## hafnia (#29), Lu_{Hf}, charge 0, spin 1/2, about C1 symmetry, nucleus: Lu with 7 O at 2.13 to 2.43 Å, part of the defect, 4.66 Å from the atom with the most spin
HSE results
remark: a lower, rearranged state exists; the defect's images may have set the spin's place; the electron may be partly the host's own; the isotropic part lacks core polarization
A_iso(¹⁷⁵Lu): -1.79 MHz
anisotropic ¹⁷⁵Lu hyperfine constant b (A∥ = a + 2b): 9.03 MHz